Simulation summary

When the (0001) face of 4H-germanium (6.7 Å layer with hydrogen surface passivation) is calculated with HSEsol, the electron affinity is 3.81 eV. We ran GFN1-xTB (tight binding) on a neutral missing germanium atom (site 2 of 3) in ordered Si0.5Ge0.375Sn0.125 [P3m1] (32-atom supercell) and found that its density of states within about 0.4 eV of the Fermi level is 0.269 states/eV per atom. We ran CHGNet 0.3.0 (machine-learned potential) on the (0001) face of tantalum digermanide (TaGe2) [P6222] (13.6 Å slab) and found that its surface energy is 0.75 J/m². When a neutral missing magnesium atom (site 6 of 7) in CaMg14Mn [Amm2] (32-atom cell, chemical potentials of the pure elements) is calculated with LDA (remark: doubtful: it includes the strain energy of another functional's geometry), the defect formation energy is 0.80 eV. When the (101) surface of L10 MnGa [P4/mmm] (8.7 Å film) is calculated with SevenNet-0 (machine-learned potential), the surface energy is 1.24 J/m². When the (100) face of LaCu2Si2 [I4/mmm] (8.3 Å slab) is calculated with r2SCAN, the surface energy is 1.55 J/m². We ran vdW-DF-cx on Sn3S2 [P21/m] and found that its volume is 26.4 Å³ per atom. When the (111) face of NaTl-type LiZn [Fd-3m] (7.1 Å slab) is calculated with PBE+D3(BJ) (remark: doubtful: it includes the strain energy of another functional's geometry), the surface energy is 1.10 J/m². We ran LDA on the (11-20) face of Pb2SnSe3 [P-3m1] (4.3 Å slab) and found that its electron affinity is 3.71 eV. When the (11-20) face of ordered PbS0.6Se0.4 [R-3m] (6.3 Å slab) is calculated with r2SCAN (remark: doubtful: it includes the strain energy of another functional's geometry), the surface energy is 0.61 J/m². We ran r2SCAN on the (010) surface of TaNbW2O8 [Cmm2] (7.0 Å film) and found that its calculated band gap is 0.00 eV. When tantalum substituting for tungsten in ordered W0.5Mo0.5Te2 [P-6m2] (-1.6% biaxial strain in the (0001) plane, 1/4 doping) is calculated with PET-MAD-S 1.6 (machine-learned potential) (remark: doubtful: it includes the strain energy of another functional's geometry), the substitution energy is -1.01 eV. We ran MEAM (force field) on the (10-10) face of dhcp palladium (9.5 Å slab) and found that its surface energy is 1.47 J/m². As measured, Pd (fcc, Fm-3m) has a mean surface energy of 2.1 J/m². We ran RPBE on the (10-10) face of hexagonal rhenium diboride [P63/mmc] (10.1 Å slab) and found that its work function is 4.61 eV. We ran PBE on Mg substituting for Cd in Li2CdPb [Fm-3m] (1 in 8) (remark: doubtful: it includes the strain energy of another functional's geometry) and found that its substitution energy is 0.06 eV. We ran MACE-MPA-0 (machine-learned potential) on GdFe2Ge2 [I4/mmm] (remark: doubtful: it relaxed to a cell whose proportions differ from the given one's by over 8%) and found that its bulk modulus is 96 GPa.